Calculations on Rb6AuI5 (C2/m) with r2SCAN+rVV10 yield a calculated minimum direct band gap with spin-orbit coupling of 4.01 eV. Calculations on RaSr2(PO4)2 (R-3m) with r2SCAN yield a calculated minimum direct band gap with spin-orbit coupling of 6.28 eV. With r2SCAN+rVV10, we obtain for Pb3Te2S (Immm) a calculated minimum direct band gap with spin-orbit coupling of 0.09 eV. With r2SCAN+rVV10, we obtain for C10H13BiCl2O2 (P-1) a calculated minimum direct band gap with spin-orbit coupling of 3.25 eV. With r2SCAN+rVV10, we obtain for CsInPo2 (I4/mcm) a calculated minimum direct band gap with spin-orbit coupling of 0.85 eV. Calculations on Ca10(PO4)6Te (P-3) with r2SCAN yield a calculated minimum direct band gap with spin-orbit coupling of 3.76 eV. With r2SCAN, we obtain for Rb2Pd3PtO6 (R-3m) a calculated minimum direct band gap with spin-orbit coupling of 1.40 eV.